First-principles data

When CF4 adsorbed on OH-terminated 4H-SiC(0001), with one OH on each top Si atom (coverage 1.02 per nm², intact) is calculated with r2SCAN+rVV10 (remark: an idealized termination), the shortest nonbonded distance from F of the adsorbed species to H of the substrate surface is 2.32 angstrom and the largest change in C-F bond length on adsorption is 0.001 angstrom.

When NF3 adsorption on OH- and H-covered Si(100)-2×1, one OH and one H per dimer, all OH on the same side of the row (coverage 0.85 per nm², intact) is calculated with r2SCAN+rVV10 (remark: at best metastable, as a reacted form is lower in r2SCAN+rVV10), the shortest nonbonded distance from F of the adsorbed species to H of the substrate surface is 2.22 angstrom and the largest change in F-N bond length on adsorption is 0.014 angstrom.